Calculated properties

| compound | space group | functional | electron effective mass [m0] |
|---|---|---|---|
| CsH2F | Pmmn | r²SCAN+rVV10 | 0.82 |
| Rb2BaPa2O7 | I4/mmm | DFT-r2SCAN | 16.00 |
| triclinic C24H36F3NO2 | #1 | r²SCAN+rVV10 | 9.20 |
| Ca2CuO2I2 | I4/mmm | r²SCAN+rVV10 | 1.30 |
| cubic EuB3H12 | #226 | DFT-r2SCAN | 22.00 |
| KZn4AsP2 | R-3m | DFT-r2SCAN | 0.32 |
| hexagonal BeLiSb | #186 | DFT-r2SCAN | 0.36 |
| monoclinic CaLiI3 | #11 | r²SCAN+rVV10 | 0.80 |
| Cs3MgMn2Cl9 | R3m | r²SCAN+U+rVV10 | 16.00 |
| rhombohedral CsTe2O6 | #166 | DFT-r2SCAN | 0.28 |
| YScN2 | P4/mmm | DFT-r2SCAN | 0.24 |
| orthorhombic PbHgP14 | #62 | DFT-r2SCAN | 1.10 |
| wurtzite-stannite Cu2CdGeS4 | Pmn21 | DFT-r2SCAN | 0.17 |
| orthorhombic zinc orthotitanate | #74 | DFT-r2SCAN | 1.10 |
| hexagonal InSc2KS4 | #187 | DFT-r2SCAN | 0.98 |
| triclinic Fe2MnKBr8 | #1 | r²SCAN+U+rVV10 | 6.30 |
| monoclinic NpPdCd2O6 | #12 | DFT-r2SCAN | 1.60 |
| orthorhombic KBiSO4Cl2 | #19 | DFT-r2SCAN | 2.70 |
| rhombohedral cesium chlorate | #160 | DFT-r2SCAN | 1.60 |
| rhombohedral AcCs2IO6 | #166 | DFT-r2SCAN | 0.80 |
| verneite (Al2Ca3Na2F14) | - | DFT-r2SCAN | 0.60 |
| tetragonal CuLaTe2 | #113 | r²SCAN+rVV10 | 0.44 |
| monoclinic GdVO8Se2 | #11 | DFT-r2SCAN | 2.70 |
| cubic AlRhSc2 | #216 | DFT-r2SCAN | 1.60 |